Computed values

compound & system & functional & remark & ionization potential (IP) [eV] \\
\hline
GeSe & sheet & DFT-r2SCAN & - & 4.7 \\
PbO & two-dimensional (2D) nanosheet & LAK & - & 4.7 \\
BiInSb4Te9 & sheet, +0.8% biaxial strain in its plane & DFT-PBEsol & doubtful & 5.0 \\
InSbTe₃ & two-dimensional (2D) nanosheet & DFT-PBE & doubtful & 5.2 \\
W2MoTe2SSe3 & sheet, -0.75% biaxial strain in its plane & DFT-PBE & doubtful & 4.9 \\
Cd2SSe & sheet & PBE0@PBE & doubtful & 5.8 \\
Sb₂Se₃ & two-dimensional (2D) nanosheet & DFT-PBEsol & - & 5.4 \\
CoCl₂ & two-dimensional (2D) nanosheet & DFT-r2SCAN & - & 6.9 \\
LiBr & sheet & DFT-HSE06 & - & 8.1 \\
ordered SnS₀.₅Se₀.₅ & two-dimensional (2D) nanosheet, on the lattice of Ge2SSe & LAK & - & 4.3 \\
SnMgS₂ & two-dimensional (2D) nanosheet & DFT-r2SCAN & doubtful & 6.3 \\
CrPS₄ & two-dimensional (2D) nanosheet & DFT-PBE & - & 5.8 \\
ZnI₂ & two-dimensional (2D) nanosheet & DFT-r2SCAN & - & 6.3 \\
ordered Sn₀.₇₅Ge₀.₂₅S₂ & two-dimensional (2D) nanosheet, +3% uniaxial strain along a shortest lattice vector, other dimensions held & DFT-HSE06 & doubtful: the step to a band edge, which was taken from another method's bands, may not hold here & 7.3 \\
V₂O₅ & two-dimensional (2D) nanosheet, +1.5% uniaxial strain along a shortest lattice vector & DFT-r2SCAN & - & 9.1 \\
ordered MoS₁.₅Se₀.₅ & two-dimensional (2D) nanosheet & HSE06@PBE & doubtful & 5.7 \\